Computed values

At the r2SCAN meta-GGA level, interstitial Fe in wurtzite ZnO (P63mc) (charge +2, 4 unpaired electrons) shows a minimum iron–zinc separation r<sub>min</sub> of 2.44 angstrom, a bond-stretching force constant k between Fe and its nearest Zn neighbor of 5.2 eV/Å², a 2nd to 3rd shortest Fe–Zn interatomic distance of 2.57 angstrom and a radial force constant k<sub>r</sub> between Fe and each of the 2nd to 3rd closest neighbouring Zn atoms of 4.1 eV/Å².